DFT results

- Fe4GaSb12 (space group Im-3, cubic): r²SCAN (remark: metallic, and in good metals electrons carry most of the heat) B/G ratio 1.47, longitudinal speed of sound 4.36 km/s, transverse wave speed cT 2.60 km/s, vm 2.88 km/s, Debye characteristic temperature 301 K, minimum lattice thermal conductivity 0.66 W/mK
- Gd5O4(TeO3)2Cl3 (space group C2/m, monoclinic): r²SCAN magnetic moment per atom 0.00 μ_B/atom
- BaPd5In2 (space group Immm, orthorhombic): r²SCAN calculated E_gap 0.00 eV
- C4H6F4O2 (space group P21/c, monoclinic): r2SCAN+rVV10 effective mass of holes at an angle of 20° to [101] 2.7 m_e, hole effective mass along b 42 m_e
- PbYCuO3 (space group Cmcm, orthorhombic): HSE calculated lowest direct bandgap 3.28 eV, calculated SOC-corrected band gap 2.82 eV, calculated min. direct gap (incl. SOC) 3.10 eV
- Sr2ErNpN4 (space group P2/m): r²SCAN average volume per atom 16.0 A^3/atom
- Al2S3 (space group Cmc21, orthorhombic): r2SCAN+rVV10 compression modulus 45 GPa
- Sr2CaPdPt8 (space group R-3m, rhombohedral): r²SCAN Fermi-level density of states g(EF) in the presence of SOC 0.64 per eV per atom
- ZrFeCo4 (space group F-43m): r²SCAN enthalpy of formation -0.15 eV per atom
- C6H10GdN3O11P2 (space group C2/c, monoclinic): r2SCAN+rVV10 number of 3p electrons per phosphorus atom in filled states 1.3, occupied P 3p band center relative to the valence band maximum -5.24 eV, number of 2p electrons per oxygen atom in filled states 4.8, occupied O 2p band center relative to the valence band maximum -3.03 eV, number of 2p electrons per nitrogen atom in filled states 2.6, occupied N 2p band center relative to the valence band maximum -5.49 eV
- CsNaSeCl6 (space group P312): r²SCAN r2SCAN Eg w/o SOC 3.35 eV
- β-NbH: r²SCAN electric field gradient Vzz at Nb 2.87 ×10²¹ V/m², Nb quadrupolar asymmetry parameter ηQ 0.36, modulus of the niobium nuclear quadrupole coupling e²Qq/h 22.2 MHz, maximum niobium nuclear quadrupole resonance (NQR) frequency 3.66 MHz, electric field gradient Vzz at H -0.41 ×10²¹ V/m², H quadrupolar asymmetry parameter ηQ 0.17
- S4Br2O15 (space group P1): r2SCAN+rVV10 shifted to the HSE06 gap direct-transition absorption onset at α = 1 × 10⁴ cm⁻¹ 4.12 eV, calculated excess of the optical onset over the energy gap 0.02 eV, direct-transition absorption onset at α = 10 × 10⁴ cm⁻¹ 4.65 eV, coefficient of direct absorption for 589 nm light 0.00 per μm, ideal solar cell efficiency for a 0.5 μm thick absorber with direct absorption only 0.0 %
- Rh4PtGa5 (space group P4/mmm, tetragonal): r²SCAN electronic DOS at the Fermi energy 0.34 per eV per atom
- ZnBeS2 (space group I-42d, tetragonal): r²SCAN electric field gradient Vzz at Zn 1.37 ×10²¹ V/m², Zn quadrupolar asymmetry parameter ηQ 0.00, modulus of the zinc nuclear quadrupole coupling e²Qq/h 4.03 MHz, maximum zinc nuclear quadrupole resonance (NQR) frequency 1.21 MHz, electric field gradient Vzz at Be -0.04 ×10²¹ V/m², Be quadrupolar asymmetry parameter ηQ 0.00
- Sc2AuSi2 (space group C2/m): r²SCAN unscreened Drude ħω_p 3.13 eV, minimum principal-axis bare plasma energy ħω_p,min 2.40 eV, ħω of the lowest plasmon 15.41 eV, solar absorptance at zero transmittance 48 %, luminous transmittance of a 10 nm thick film 25 %, hyperbolic spectral bandwidth Δ(ħω) 0.00 eV